Computed values

r²SCAN run on BaIr₂GaGe (space group P4/nmm, tetragonal) finished: per-atom electron population of the occupied Ga(4p) states = 2.0, centroid of the occupied Ga 4p PDOS (EF = 0) = -3.83 eV, per-atom electron population of the occupied Ge(4s) states = 1.5, centroid of the occupied Ge 4s PDOS (EF = 0) = -9.26 eV, per-atom electron population of the occupied Ge(4p) states = 3.0, centroid of the occupied Ge 4p PDOS (EF = 0) = -3.84 eV
r²SCAN+U run on Fr2LiCoF6 (space group C2/m) finished: per-atom electron population of the occupied Co(3d) states = 6.6, VBM-referenced center of mass of the occupied Co 3d partial DOS = -4.37 eV, per-atom electron population of the occupied F(2p) states = 5.7, VBM-referenced center of mass of the occupied F 2p partial DOS = -1.91 eV
r²SCAN+rVV10 run on Rb₂AuBr (space group Cmcm, orthorhombic) finished: per-atom electron population of the occupied Rb(4p) states = 6.0, VBM-referenced center of mass of the occupied Rb 4p partial DOS = -11.71 eV, per-atom electron population of the occupied Au(5d) states = 9.9, VBM-referenced center of mass of the occupied Au 5d partial DOS = -2.95 eV, per-atom electron population of the occupied Br(4p) states = 5.8, VBM-referenced center of mass of the occupied Br 4p partial DOS = -3.44 eV
r²SCAN run on CsN₃S₂O₄ (space group P2₁/c, monoclinic) finished: per-atom electron population of the occupied Cs(5p) states = 6.0, VBM-referenced center of mass of the occupied Cs 5p partial DOS = -6.18 eV, per-atom electron population of the occupied N(2p) states = 3.1, VBM-referenced center of mass of the occupied N 2p partial DOS = -4.31 eV, per-atom electron population of the occupied S(3p) states = 2.3, VBM-referenced center of mass of the occupied S 3p partial DOS = -5.42 eV